Calculated properties

compound & symmetry & method & volumetric mass density [g/cm³] & ⟨d$_{NN}$⟩ [Å] & unit cell dimension a [Å] & lattice parameter c [Å] & shortest interatomic distance involving Cu [Å] \\
\hline
Cu$_{2}$CdO$_{4}$ & I4$_{1}$/a & DFT-LDA & 6.994 & 1.892 & 5.572 & 9.284 & 1.814 \\